Simulation summary

| compound | space group | system | method | result |
|---|---|---|---|---|
| Nb6MoCr | I4/mmm | (100) surface, 11.3 Å film | DFT-PBEsol | ⟨dNN⟩ 2.678 Å; film thickness (nucleus to nucleus) 9.017 Å; smallest interatomic separation 2.554 Å |
| (100) BiRaO2I surface | Cmcm, orthorhombic | 9.2 Å thick film | DFT-PBEsol | ⟨dNN⟩ 2.513 Å; film thickness (nucleus to nucleus) 8.686 Å; smallest interatomic separation 2.092 Å |
| (001) PuB12 surface | Fm-3m, cubic | 11.1 Å thick film | DFT-PBEsol | ⟨dNN⟩ 1.754 Å; film thickness (nucleus to nucleus) 9.692 Å; smallest interatomic separation 1.635 Å |
| (111) antifluorite K2Po surface | - | 4.8 Å thick film | DFT-HSE06 | ⟨dNN⟩ 3.612 Å; film thickness (nucleus to nucleus) 2.306 Å; smallest interatomic separation 3.612 Å |
| Ta3Mo5 | I4/mmm | (100) surface, 9.0 Å film | DFT-r2SCAN | ⟨dNN⟩ 2.691 Å; film thickness (nucleus to nucleus) 6.743 Å; smallest interatomic separation 2.618 Å |
| (001) RuP3 surface | P-1, triclinic | 3.6 Å thick film | DFT-r2SCAN | ⟨dNN⟩ 2.227 Å; film thickness (nucleus to nucleus) 3.050 Å; smallest interatomic separation 2.223 Å |
| (110) AlAuTi surface | F-43m, cubic | 10.7 Å thick film | DFT-r2SCAN | ⟨dNN⟩ 2.578 Å; film thickness (nucleus to nucleus) 8.559 Å; smallest interatomic separation 2.527 Å |
| CoNbTi2 | - | (110) thin film, approximately 8 Å thick, indexed in the ordered unit cell, with Ni on the outermost Co sites | DFT-PBEsol | ⟨dNN⟩ 2.546 Å; z_max − z_min of the atomic positions 6.402 Å; distance from a substituted site to the nearest host atom in the film 2.435 Å |
| (110) Mo6WNb2 surface | C2/m, monoclinic | 8.4 Å thick film | DFT-r2SCAN | ⟨dNN⟩ 2.595 Å; film thickness (nucleus to nucleus) 7.538 Å; smallest interatomic separation 2.466 Å |
| (100) Pd7Ti surface | I4/mmm, tetragonal | 7.7 Å thick film | DFT-r2SCAN | ⟨dNN⟩ 2.632 Å; film thickness (nucleus to nucleus) 5.989 Å; smallest interatomic separation 2.520 Å |
| ZnIn2GeN4 | I-42m | (100) surface, 7.1 Å film | DFT-r2SCAN | ⟨dNN⟩ 1.927 Å; film thickness (nucleus to nucleus) 6.883 Å; smallest interatomic separation 1.826 Å |
| SnAsSe3 | P6_3mc, hexagonal | two-dimensional crystal, layer number N = 1 | r²SCAN+D3(BJ) | ⟨dNN⟩ 2.699 Å; z_max − z_min of the atomic positions 6.625 Å; a-axis length 3.840 Å |
| (0001) AgAu surface | P-3m1, trigonal | 9.5 Å thick film | DFT-r2SCAN | ⟨dNN⟩ 2.876 Å; film thickness (nucleus to nucleus) 7.179 Å; smallest interatomic separation 2.872 Å |
| (100) AlGa4N3P2 surface | C2, monoclinic | 7.7 Å thick film | DFT-PBEsol | ⟨dNN⟩ 2.015 Å; film thickness (nucleus to nucleus) 7.767 Å; smallest interatomic separation 1.899 Å |
| (10-10) SnIn5 surface | R32, rhombohedral | 4.9 Å thick film | DFT-PBEsol | ⟨dNN⟩ 3.045 Å; film thickness (nucleus to nucleus) 4.237 Å; smallest interatomic separation 2.989 Å |
| (100) SnInMg2Sr surface | I4mm, tetragonal | 11.7 Å thick film | DFT-r2SCAN | ⟨dNN⟩ 2.997 Å; film thickness (nucleus to nucleus) 9.631 Å; smallest interatomic separation 2.795 Å |
| (100) MnP-type RhAs surface | - | 8.4 Å thick film | DFT-r2SCAN | ⟨dNN⟩ 2.418 Å; film thickness (nucleus to nucleus) 7.799 Å; smallest interatomic separation 2.381 Å |
| Cs2MgBr4 | I4/mmm | (100) surface, 8.0 Å film | DFT-HSE06 | ⟨dNN⟩ 2.940 Å; film thickness (nucleus to nucleus) 5.812 Å; smallest interatomic separation 2.600 Å |
| (001) Ag5Pt7 surface | C2/m, monoclinic | 20.6 Å thick film | DFT-r2SCAN | ⟨dNN⟩ 2.776 Å; film thickness (nucleus to nucleus) 18.94 Å; smallest interatomic separation 2.713 Å |
| (10-10) In3CuIr2Mg3 surface | P-62m, hexagonal | 19.8 Å thick film | DFT-r2SCAN | ⟨dNN⟩ 2.716 Å; film thickness (nucleus to nucleus) 18.39 Å; smallest interatomic separation 2.652 Å |
| ordered WSe0.5Te1.5 | P2_1/m, monoclinic | two-dimensional crystal, layer number N = 1 | r²SCAN+rVV10 | ⟨dNN⟩ 2.631 Å; z_max − z_min of the atomic positions 3.683 Å; a-axis length 3.482 Å; lattice parameter b 6.025 Å |
| (010) Cd3PbSe2Te2 surface | Amm2, orthorhombic | 5.0 Å thick film | DFT-HSE06 | ⟨dNN⟩ 2.765 Å; film thickness (nucleus to nucleus) 4.410 Å; smallest interatomic separation 2.614 Å |
| IrSnSe | P21/c | (001) surface, 8.9 Å film | DFT-r2SCAN | ⟨dNN⟩ 2.479 Å; film thickness (nucleus to nucleus) 6.992 Å; smallest interatomic separation 2.375 Å |
| (100) SrB2C2 surface | P4/mbm, tetragonal | 13.5 Å thick film | DFT-r2SCAN | ⟨dNN⟩ 1.755 Å; film thickness (nucleus to nucleus) 12.43 Å; smallest interatomic separation 1.427 Å |
| (100) ordered Si1.5Ge0.5C surface | Pmn2_1, orthorhombic | 9.3 Å thick film | DFT-r2SCAN | ⟨dNN⟩ 1.944 Å; film thickness (nucleus to nucleus) 9.631 Å; smallest interatomic separation 1.781 Å |
| In3Zr | - | (100) thin film, approximately 11 Å thick, with Pb on the outermost In sites | DFT-PBEsol | ⟨dNN⟩ 3.028 Å; z_max − z_min of the atomic positions 9.085 Å; distance from a substituted site to the nearest host atom in the film 3.114 Å |
| avogadrite (KBF4) | - | (001) slab, 10.5 Å thick film | DFT-HSE06 | ⟨dNN⟩ 1.621 Å; film thickness (nucleus to nucleus) 9.857 Å; smallest interatomic separation 1.372 Å |
| NbSn2 | I4/mmm | (001) surface, 9.3 Å film | DFT-r2SCAN | ⟨dNN⟩ 2.919 Å; film thickness (nucleus to nucleus) 7.444 Å; smallest interatomic separation 2.906 Å |
| (100) SrSeO3 surface | P2_1/m, monoclinic | 12.6 Å thick film | DFT-r2SCAN | ⟨dNN⟩ 1.876 Å; film thickness (nucleus to nucleus) 11.39 Å; smallest interatomic separation 1.693 Å |
| (100) RuWO4 surface | Cmmm, orthorhombic | 6.8 Å thick film | DFT-r2SCAN | ⟨dNN⟩ 1.896 Å; film thickness (nucleus to nucleus) 6.688 Å; smallest interatomic separation 1.784 Å |
| (100) Pt7Rh3 surface | C2/m, monoclinic | 13.7 Å thick film | DFT-r2SCAN | ⟨dNN⟩ 2.674 Å; film thickness (nucleus to nucleus) 12.12 Å; smallest interatomic separation 2.629 Å |
| PtTaSe5 | Cmcm, orthorhombic | two-dimensional crystal, 2 monolayers | r²SCAN+D3(BJ) | ⟨dNN⟩ 2.528 Å; z_max − z_min of the atomic positions 10.34 Å; mean interlayer distance 6.308 Å |